Simulation summary

CaRu6P4 in P-6m2 / optB88-vdW / electronic DOS in a window of about ±0.4 eV centered on the Fermi energy 0.587 states/eV per atom
HfZrIBr3Cl2 in P1 / MACE-MPA-0 (machine-learned potential) (remark: doubtful: it includes the strain energy of another functional's geometry) / heat of formation -1.56 eV/atom
Ti2Pd2InSb in Fdd2, Ge substituting for In, 1 in 4 / r2SCAN / ΔE_sub 0.00 eV
RbK5P2 in P3m1, (11-20) slab, thickness t = 11.3 Å / HSE06 / E_vac − E_CBM 1.99 eV
Ag4CdGe2S7 in Cc, Si replacing S (Si_S) (site 7 of 7), 1 out of 14 / PBEsol / ΔE_sub 2.05 eV
MgPt5Pd2 in I4/mmm, (100) slab, thickness t = 7.8 Å / r2SCAN+SOC (remark: doubtful: it includes the strain energy of another functional's geometry) / E_surf 1.97 J/m2
Na4BaAs2 in R-3m / PET-OMAD-S+D3(BJ) (machine-learned potential) / bulk modulus 30 GPa
TiPt2S3Se3 in Cm, neutral S vacancy (V_S) (site 1 of 3), 27-atom cell, chemical potentials of the pure elements / HSE06+D3(BJ) (remark: doubtful: it includes the strain energy of another functional's geometry) / defect formation energy 2.30 eV
Sc3CF3 in R-3, sheet, 1 layer / TM / WF 3.41 eV
Mg2Hf3TiO10 in Cm / r2SCAN / heat of formation -3.57 eV/atom
Li2PbO3 in C2/c, (010) slab, thickness t = 9.3 Å / HSE06 / E_vac − E_CBM 3.61 eV
Ir2Rh, slab model of the (001) surface, approximately 11 Å thick, with Ag on the outermost Rh sites / v2-sregTM / WF 5.15 eV
FrLiZnPo2 in I-4m2 / HSE06 / calculated minimum vertical band gap 1.264 eV
NiAl2 in I4/mmm, (100) slab, thickness t = 4.0 Å / HSE03 / calculated E_gap 0.00 eV
Ta2NbMoS8 in Pmm2, Te substituting for S (next to 2 Mo and 1 Ta), 1 in 16 / LDA / electronic DOS in a window of about ±0.4 eV centered on the Fermi energy 0.581 states/eV per atom
Bi2Sb2Se3Te3 in P2/m, nanosheet, N = 2 layers / r2SCAN+D3(BJ) / ionization energy 5.25 eV
Ga2Al3P4As in Imm2 / PET-OMat-S+D3(BJ) (machine-learned potential) / heat of formation -0.47 eV/atom
BeCd2Zn5Te8 in R3m, neutral Te-on-Cd antisite (site 2 of 2), 48-atom cell / HSE06 / calculated widest gap in the density of states around EF 0.820 eV / calculated energy of the lowest unoccupied state relative to the highest occupied state 0.820 eV / total spin moment ms of the cell 2 μB / largest atomic spin magnetic moment 0.689 μB
Cd4HgS4Se in Cm / Stillinger-Weber (force field) / lowest q = 0 optical phonon frequency ν_opt (minus sign if imaginary) 63.82 cm⁻¹
Ni8Ga2Sb in C2/m / PBEsol / heat of formation -0.24 eV/atom
CoCu7 in P21/m / HSE06 / net magnetic moment μ 0.25 μB per atom
TiNbSe in P4/nmm, Te replacing Se (Te_Se), 1 out of 8 / rev-vdW-DF2 / electronic DOS in a window of about ±0.4 eV centered on the Fermi energy 0.664 states/eV per atom
NbRh8 in I4/mmm, (100) surface, 8.1 Å film / HSE06 / WF 4.25 eV
tetragonal SrHfO3 in I4/mcm, Re replacing Hf (Re_Hf), 1 out of 8 / PBEsol (remark: doubtful: two programs disagree under PBEsol) / largest atomic spin magnetic moment 1.542 μB